When orthorhombic Ru2Ba2O7 in Ima2 is calculated with PBEsol+DMFT at 600 K, paramagnetic, the largest single-axis instantaneous local moment from dynamical mean-field theory is 2.60 Bohr magnetons, the maximum persistent local moment μ_loc (one Cartesian component, paramagnetic DMFT) is 2.24 Bohr magnetons and the DMFT band gap in the paramagnetic phase is 0.0 eV.
We ran PBEsol+DMFT at 600 K, paramagnetic on triclinic BiMnO5As in P-1 and found that its largest single-axis instantaneous local moment from dynamical mean-field theory is 4.87 Bohr magnetons, its maximum persistent local moment μ_loc (one Cartesian component, paramagnetic DMFT) is 4.85 Bohr magnetons and its DMFT band gap in the paramagnetic phase is 3.42 eV.